Calculated properties

1. glassy Si2N2O, one Ar atom, lowest-energy solute site in one amorphous cell, centred 3.21 Å from the nearest atom of the solute-free host, minimum solute–host separation r(Ar–O) = 3.23 Å: r²SCAN+rVV10 (remark: not checked against measurements; a learned potential made the glass) energy of solution from the gas phase (negative if energetically favourable) -0.32 eV, ZPE correction to E_sol 0.01 eV
2. dehydrated a-SiO2 (strained, exposed Si sites, 1.4 free OH nm⁻²), Xe atom (in FXe; bonded to F, and to O of the surface) of reacted XeF2 (split into FXe (on O) and F (on Si)), θ = 0.69 nm⁻²: r²SCAN ΔSCF on r²SCAN+rVV10 geometries (remark: not checked against measurements; one small patch, and a learned potential made the glass; the surface is metastable, as it has a lower form; other products may be lower; less sure, as electrons probably drifted into a level that the hole pulls down) Xe 3d5/2 core-level shift with respect to Xe bound to 2 F atoms in gaseous XeF2 -1.27 eV, core-hole screening part of the Xe 3d5/2 CLS relative to Xe coordinated to 2 F in an isolated XeF2 molecule -1.26 eV
3. InGaZnO4 in a low-density amorphous state at 5.53 g/cm³, Zn atom (bonded to 4 O; 3.59 Å from the defect) at interstitial H (charge +1; as a hydroxyl; nearest metals Zn at 2.4 Å, Ga at 2.5 Å, Ga at 2.5 Å, In at 2.6 Å and In at 3.0 Å): HSE06 on r²SCAN geometries (remark: such values missed their lab check; a learned potential made the glass; the sign means little, as η is near 1) ⁶⁷Zn NQCC (C_Q) 24.2 MHz
4. bare Ir(111) slab, Ge atom (in GeH3; bonded to 3 H, and to Ir of the surface) of the adsorbed product of the step GeH4 → GeH3* + H*, θ = 0.98 nm⁻²: r²SCAN on r²SCAN+rVV10 geometries (remark: the product may have lower forms) Q_Bader of Ge (ground state) 1.10 e, final-state partial charge on Ge from Bader analysis, including the charge of the core hole 0.98 e, adsorbate Bader electron gain in the core-hole state (overstates charge transfer) 0.76